alpha-NSe by LDA -> volume 16.4 Å³/atom
GaOs in Pm-3m by PET-OMat-S (machine-learned potential) -> volume 14.2 Å³/atom